DFT results

Crystal & Symmetry & Functional & Shear modulus [GPa] & Young modulus [GPa] & Poisson's coefficient ν & Density [g/cm3] & Bulk modulus (K) [GPa] & Universal anisotropy index A^U & measured \\
\hline
Ba$_3$Pd$_2$Al$_9$ & Immm & r2SCAN & 37.8 & 92.0 & 0.22 & 4.32 & 51.6 & 0.52 & - \\
Ra & Im$\bar{3}$m & r2SCAN & 5.1 & 12.5 & 0.22 & 5.17 & 7.5 & 4.0 & density = 5.5 g/cm³ (bcc, 293 K) \\
ordered Ta$_{1.5}$Nb$_{1.5}$Rh & Pmm2 & r2SCAN & 106 & 275 & 0.30 & 12.5 & 226 & 0.63 & - \\
Y$_3$Zn$_9$Si$_2$ & Immm & r2SCAN & 58.3 & 143 & 0.23 & 6.24 & 87.5 & 0.15 & - \\
PaMnH$_6$ & R$\bar{3}$m & r2SCAN & 70.5 & 179 & 0.27 & 8.65 & 123 & 1.4 & - \\
VAsP & C2/m & r2SCAN & 118 & 278 & 0.18 & 5.90 & 145 & 0.39 & - \\
La$_3$MgAg$_2$ & P4/mmm & r2SCAN & 18.0 & 47.7 & 0.33 & 6.27 & 45.9 & 1.2 & - \\
BaZnIn & P63/mmc & r2SCAN & 19.4 & 48.3 & 0.25 & 5.65 & 29.5 & 0.93 & - \\
V4FeRu & P4/mmm & r2SCAN & 97.7 & 249 & 0.27 & 7.67 & 182 & 0.06 & - \\
AgCo3Pd2Se8 & R3m & r2SCAN & 25.1 & 69.3 & 0.38 & 6.95 & 94.6 & 0.14 & - \\
Na2Cu5Si4O14 & P-1 & r2SCAN & 39.4 & 97.6 & 0.24 & 3.88 & 26.4 & 7.6 & - \\
SmPd₂Si₂ & I4/mmm, #139 & r2SCAN & 61.8 & 161 & 0.31 & 8.02 & 138 & 0.27 & - \\